At the r2SCAN meta-GGA level, the (0001) surface of Ca8Sn2Te9 (R-3m) shows an electron work function of 3.72 eV.
At the r2SCAN meta-GGA level, SrZn3Al2 intermetallic (Cmmm) shows a net magnetization of 0.00 μ_B/atom.
At the r2SCAN+rVV10 level, platinum tungsten fluoride (PtW7F48) (Pm) shows a ΔH_f of -2.71 eV per atom.
At the r2SCAN+rVV10 level, the (001) surface of FrCu7 (C2/m) shows an electron work function of 2.08 eV.
According to r2SCAN+rVV10, Cs9AsTe3 (Pm-3m) has a ΔH_f of -1.00 eV per atom.
According to HSE06 hybrid DFT, Sb2P3N7 (P-421m) has a theoretical energy gap of 2.33 eV.
According to HSE06 hybrid DFT, Mg3ZnInSbTe4 (Cm) has a theoretical smallest direct gap of 2.07 eV, a mass per unit volume of 4.43 g/cc and a decomposition energy (negative if stable) of 42 meV per atom.
At the HSE06 hybrid DFT level, InSn2Te2I (Cmcm) shows a theoretical energy gap of 0.20 eV.
According to HSE06 hybrid DFT, Ga(OH)2F (P212121) has a theoretical smallest direct gap of 6.00 eV.
At the r2SCAN meta-GGA level, hafnium titanium nitride (HfTi3N) (Pmn21) shows a ΔH_f of -0.84 eV per atom.
At the r2SCAN meta-GGA level, lutetium silver titanium oxide (Lu15AgTi16O56) (C2/m) shows a net magnetization of 0.00 μ_B/atom.
At the r2SCAN+rVV10 level, InBS3 (R-3) shows a volume per atom of 19.9 Å3/atom.
According to r2SCAN+rVV10, potassium strontium copper phosphide (KSr9Cu9P9) (R3m) has a volume per atom of 21.9 Å3/atom.
According to r2SCAN meta-GGA, the (001) surface of sodium lanthanum titanate (Cmmm) has an E_vac − E_VBM of 5.72 eV.
According to HSE06 hybrid DFT, MgAl2SiN4 (Pmn21) has a theoretical smallest direct gap of 5.82 eV.
According to r2SCAN meta-GGA, CaY4N4 (I4/m) has a bulk modulus B_0 of 121 GPa.
According to r2SCAN meta-GGA, scandium titanium germanide (Sc3Ti2Ge3) (Pnma) has a volume per atom of 18.9 Å3/atom.
At the r2SCAN meta-GGA level, the (100) surface of Ti4CN3 (Pm-3m) shows an energy of fluorine adsorption with the regularized-restored SCAN (r²SCAN) functional of -1.74 eV.
At the HISS level, Li2ZnZrO4 (I-4m2) shows a band gap calculated with HISS of 4.67 eV and a theoretical smallest vertical gap relative to the band gap E_g, both from HISS of 1.22 eV.
At the r2SCAN meta-GGA level, the (104) surface of TmRh2Ge2 (I4/mmm) shows a surface energy σ of 1.34 J/m2.
According to r2SCAN meta-GGA, Cu3SbS4 (Pmn21) has a theoretical energy gap of 0.00 eV. Measurements on Cu3SbS4 (famatinite, I-42m) find a band gap of 0.74 eV (298 K).
At the r2SCAN meta-GGA level, Pt2MnAl intermetallic (I4/mmm) shows a ΔH_f of -0.91 eV per atom.
At the HSE06 hybrid DFT level, palladium scandium gallium oxide (Pd2Sc23Ga7O48) (P1) shows a theoretical energy gap of 2.23 eV.
According to r2SCAN meta-GGA, the (010) surface of Rb2Zn2BeSe4 (Ibam) has a surface energy σ of 0.33 J/m2.
According to r2SCAN+rVV10, Zr2In2Si3Te (Pmmn) has a mass per unit volume of 6.18 g/cc, a decomposition energy (negative if stable) of 26 meV per atom, a cohesive energy of 4.87 eV per atom and an electronic DOS g(E_F) of 0.27 per eV per atom.
At the r2SCAN meta-GGA level, Sr3Ca3CuNi4O15 (P1) shows a bulk modulus B_0 of 97 GPa.
According to r2SCAN meta-GGA, Zr3Ge4SbTe (Amm2) has a shear modulus μ of 52 GPa and an E of 121 GPa.
According to r2SCAN meta-GGA, tantalum niobium oxide (TaNb2O6) (P21/c) has a volume per atom of 11.7 Å3/atom.
At the r2SCAN meta-GGA level, the (10-14) surface of Ca2Ag17 intermetallic (R-3m) shows a surface energy σ of 0.93 J/m2.
According to r2SCAN+rVV10, 1T-GeTe2 (P-3m1) has a volume per atom of 28.3 Å3/atom.
According to r2SCAN+rVV10, the (1-10) surface of Cs8TaNbAs2S6 (P1) has a CBM depth below vacuum (semi-local functional) of 0.72 eV and a semilocal IP of 2.80 eV.
At the r2SCAN meta-GGA level, TlInTaWO6 (Imma) shows a ΔH_f of -2.14 eV per atom.